## gaseous Fe(OAc)3, name: tris(acetato)iron
ωB97M-V//ωB97X-D3(BJ) results
O 2p share of the orbital emptied by vertical ionization: 81 %
Fe 3d share of the orbital emptied by vertical ionization: 14 %
root-mean-square radius of the orbital emptied by vertical ionization: 2.0 Å